We ran PBEsol on an individual Fe adatom at the Ti(0001) B-step with triangular microfacets (remark: the same calculation in r2SCAN+rVV10 missed its lab check on metal adatoms; the adatom is metastable, as it's lower once it enters or rearranges the surface; functionals disagree on its spin) and found that its adsorption energy at the step's foot, from the free atom (negative if bound) is -5.948 eV.